DFT results

- Si2N2O (disilicon dinitride oxide) [Cmc21], Ni replacing Si, charge -1, spin 3/2, about C1 symmetry, nucleus: Ni with 1 O at 1.78 Å and 3 N at 1.87 to 1.88 Å, part of the defect and with the most spin: PBEsol on HSE06 geometries site spin magnetisation (Voronoi-cell integration) 1.803 electrons
- the reaction SiClI2* → SiI2* + Cl* on Si/Ti-terminated Ti5Si3(0001): harmonic transition-state theory on optB88-vdW//rev-vdW-DF2 (remark: the same calculation in rev-vdW-DF2 missed its lab check on barriers; the program warned about an electronic state; an earlier saddle may be higher; further bonds break past the saddle) log₁₀ of the forward rate constant k_f (s⁻¹) at 200 °C 11.5, log₁₀ of the forward rate constant k_f (s⁻¹) at 300 °C 11.8, log₁₀ of the forward rate constant k_f (s⁻¹) at 400 °C 11.9, log10 of the reverse rate coefficient in s⁻¹ per surface site at 300 °C, for unit coverages of the reacting species -1.1
- a parallel bilayer of GaSe in AbbA AbbA stacking, under a vertical pressure of 8 GPa, sites lettered from the bottom, anions in capitals: optB86b-vdW (remark: not checked against measurements; sensitive to the choice of valence shells) energy or enthalpy relative to AbbA BccB stacking 469.01 meV per unit cell, spacing of the atomic planes bounding the van der Waals gap 3.209 Å
- diffusion of the Si vacancy along the coincidence interface of B20 CoSi(001) with Ta-terminated WC-type TaN(0001), commensurate 8:21 interface supercell, rotated 0°, TaN strained -0.5%/-1.5%: RPBE (remark: the same calculation in r2SCAN missed its lab check; an idealized interface; not relaxed in its magnetic state; the interface was relaxed in a higher electronic state) defect formation energy at the boundary minus that of the same defect in bulk CoSi -1.42 eV